crystal; method; remark; result; expt.
F-43m CdTe(100) on P3121 Te(10-10); r2SCAN+rVV10 with HSE06 band edges; this method missed its lab check; "valence-band edge of CdTe above that of Te -0.12 eV; conduction-band edge of CdTe above that of Te 0.76 eV"; the interface of Te with CdTe: valence band offset 0.87 eV (Te's edge is the higher, film, 2 nm Te on 2.4 um CdTe, XPS/UPS core-level)
Y2In–gallium nitride (10-10) interface; r2SCAN with HSE06 band edges; this method failed its lab check; "Schottky barrier height for electrons 1.00 eV; Schottky barrier height for holes 2.15 eV"; -
K0.5Na0.5NbO3/lanthanum gallate, pseudomorphic on GdScO3(001); a dielectric-dependent hybrid+SOC; this method failed a lab check: barrier for electrons; conduction-band edge of LaGaO3 above that of K0.5Na0.5NbO3 2.438 eV; -
TaSi2 on Si(001), with segregated Ti; r2SCAN with HSE06 band edges; this method failed its lab check; "Schottky barrier height for electrons 0.60 eV; Schottky barrier height for holes 0.52 eV"; -
vertical MoTeSe/lead iodide heterostructure of monolayers; r2SCAN+rVV10 with HSE06 band edges; this method failed a lab check: barrier for holes; valence-band edge of PbI2 above that of MoTeSe -1.038 eV; -
amorphous SiO2/largely crystalline HfO2 with an oxide layer of 75% V and 25% Dy; r²SCAN; a learned potential made the glass; "threshold voltage shift -0.246 V; added thickness 3.380 Å; formation energy per cation from the crystalline oxide -0.294 eV"; -
PdCu3–6H-SiC(000-1) interface; r²SCAN; -; specific interfacial energy 1.22 J/m²; -
I4/mmm NbGa3(001) on Pnma TiSi(110); r2SCAN+rVV10; -; "work of separation W_sep 2.52 J/m²; shortest distance across the interface 2.46 Å; contact potential difference V_CPD 0.27 eV"; -